Computed values

formula, system, method, remark, peak energy of the O K-edge absorption (5th of 5 peaks) [eV]
a-In-Ga-O (cation ratio In:Ga = 1:5), "O atom (neighbours Ga at 1.98 Å (which has 6 O), In at 2.11 Å (5 O), In at 2.12 Å (5 O)), defect-free, melt-quenched sample 7, broadened by 1 eV, energy scale aligned to the experimental peak of ZnO", r2SCAN with half a core hole, such values missed their lab check; a learned potential made the glass, 543.4